DFT results

ωB97M-V/SMD//B3LYP-D4 gives aqueous-phase Sc–N bond scission by HF + H3O⁺ in the ScN model cluster ScCl2(H2O)-NHSc(OH)2(H2O) (via initial addition of the incoming ligand to the metal, 1 M etchant as a preformed complex, 3 added explicit waters) (remark: this method missed its lab check; no saddle was found, so a constrained structure stands in for it; a structure keeps a stray imaginary mode; includes the metal's uptake of water; the metal may hold too few waters; forms with a further bridge, which can be much lower, were left out) an electronic energy of TS2 (Sc-N bond cleavage) relative to the separated reactants of -218.4 kJ mol⁻¹.